Calculated properties

GGA-PBEsol run on W2Mo2Si7Ge (I4mm), at 3 GPa finished: density of states within about 0.4 eV of the Fermi energy = 0.134 states/eV per atom
r2SCAN meta-GGA run on AlSnCu (Ima2) finished: density of states within about 0.4 eV of the Fermi energy = 0.296 states/eV per atom, highest phonon frequency at q = 0 for the cell used in the calculation = 232.3 cm⁻¹, mixing enthalpy with respect to I4/mcm Al2Cu and I4/mcm Sn2Cu = 60.63 meV/atom
rVV10 run on Sn3TiTe3S5 (Pm, monoclinic) finished: density of states within about 0.4 eV of the Fermi energy = 0.318 states/eV per atom, Voigt–Reuss–Hill shear modulus = 13.74 GPa, polycrystalline Young's modulus (Hill) = 35.36 GPa, highest phonon frequency at q = 0 for the cell used in the calculation = 322.9 cm⁻¹, Poisson's ratio (Voigt–Reuss–Hill average) = 0.287
GGA-PBEsol run on AgW5 (Cmmm, orthorhombic) finished: density of states within about 0.4 eV of the Fermi energy = 0.875 states/eV per atom